DFT results

We ran evGW0@r²SCAN on Pb₃SSe₃Zn [Amm2, #38] (under 2 GPa pressure) and found that its calculated direct gap Eg,dir is 0.686 eV.

When CaCd₃O₄ [Cmmm, #65] is calculated with Hartree-Fock (remark: doubtful: the run may have ended in a false, metastable or unconverged electronic or spin state), the calculated direct gap Eg,dir is 9.193 eV.

We ran HSE on W3MoO12 [I4mm] and found that its calculated direct gap Eg,dir is 1.480 eV.

We ran DFT-LDA on AsF₆K₂Rb [Fm-3m, #225] and found that its calculated direct gap Eg,dir is 3.999 eV.

When Li₈O₈SnTi [Amm2, #38] is calculated with DD-RSH-CAM, the calculated direct gap Eg,dir is 7.203 eV.

We ran GW (G0W0 from PBE) on CsKTi2O12I2 [C2] (+2.4% biaxial strain in the (001) plane) and found that its calculated direct gap Eg,dir is 4.303 eV.

When Mg₄SeTe₄Zn [Imm2, #44] is calculated with MS1, the calculated direct gap Eg,dir is 2.336 eV.

We ran GLLB-SC on gallium chloride [P2₁/c, #14] (under 8 GPa pressure) and found that its calculated direct gap Eg,dir is 5.245 eV.

When Al₂AsGaInSb₃ [Pm, #6] is calculated with HSE, the calculated direct gap Eg,dir is 0.185 eV.

We ran r²SCAN0 on F₃O₃Rb₃Te [R3, #146] and found that its calculated direct gap Eg,dir is 5.745 eV.

We ran DFT-LDA on Ge₂Sb₄SeTe₇ [Pm, #6] (shear strain of +1.12% between the [010] and [001] directions) and found that its calculated direct gap Eg,dir is 0.274 eV.

We ran HSE on M'-lutetium orthotantalate [P2/c, #13] ((010) plane strained biaxially by +0.75%) and found that its calculated direct gap Eg,dir is 5.985 eV and its 50th-percentile optical transition energy is 10.53 eV.

We ran HSE06+D3 on H2InCl5 [P1] and found that its calculated direct gap Eg,dir is 5.143 eV.

When AuF₆V [R-3, #148] is calculated with HSE12, the calculated direct gap Eg,dir is 2.509 eV.

When carbon dioxide [Cc, #9] is calculated with HSE, the calculated direct gap Eg,dir is 9.674 eV.

We ran DFT-LDA on Ca₄O₅Zn [I4, #79] ((001) plane strained biaxially by +1.5%) and found that its calculated direct gap Eg,dir is 3.013 eV.

We ran GGA-PBEsol on caesium hexafluoroaluminate [I4/mmm, #139] and found that its calculated direct gap Eg,dir is 5.847 eV.

We ran r²SCAN0 on C6H6Br2As2O [P-1] and found that its calculated direct gap Eg,dir is 1.686 eV.

We ran DFT-LDA on Bi₄GeS₇ [Cm, #8] and found that its calculated direct gap Eg,dir is 0.693 eV.

When Sr4ZnCdO6 [C2/m] (at 4 GPa) is calculated with HSE, the calculated direct gap Eg,dir is 2.215 eV.

When Cd3Be5S4Se4 [P3m1] (at 12 GPa) is calculated with HSE, the calculated direct gap Eg,dir is 1.393 eV and the hole eff. mass (directional harmonic avg.) is 0.412 m0.

When GeHg₂P₄Sn [I-4, #82] is calculated with r²SCAN, the calculated direct gap Eg,dir is 0.177 eV.

We ran GGA-PBEsol on AgAuGeO₂ [C2/c, #15] and found that its calculated direct gap Eg,dir is 0.884 eV.

When HfO₆SiZn₂ [R3, #146] is calculated with rSCAN, the calculated direct gap Eg,dir is 4.168 eV.

We ran PBE0@PBE on ordered Sn₀.₂Ge₀.₈Te [Cm, #8] (+2% strain along the [100] axis, no transverse cell relaxation) and found that its calculated direct gap Eg,dir is 1.081 eV.

When CuS₂Sc₅Se₆ [R3m, #160] ((0001) plane strained biaxially by +1%) is calculated with rVV10, the calculated direct gap Eg,dir is 0.897 eV.

When La₂Se₇Zr₂ [Fd-3m, #227] is calculated with M05, the calculated direct gap Eg,dir is 2.555 eV.

When AgLaPbS₂Se [Cmcm, #63] is calculated with evGW@r²SCAN, the calculated direct gap Eg,dir is 2.566 eV.

When strontium zirconium oxide [Cmcm, #63] (under 5 GPa pressure) is calculated with r²SCAN, the calculated direct gap Eg,dir is 4.178 eV.

When corundum-type gallia ((10-10) plane strained biaxially by +2.4%) is calculated with B3PW91, the calculated direct gap Eg,dir is 4.620 eV. Experiment gives unstrained Ga2O3 (α (corundum), R-3c) a smallest direct gap of 5.3 eV.

When AgCdGaSeTe₂ [Cc, #9] (+3% (100) biaxial strain, out-of-plane dimension fixed) is calculated with PBEsol0, the calculated direct gap Eg,dir is 1.392 eV.

When S₃Se₂SnTeZn₅ [Cm, #8] is calculated with WC, the calculated direct gap Eg,dir is 1.103 eV.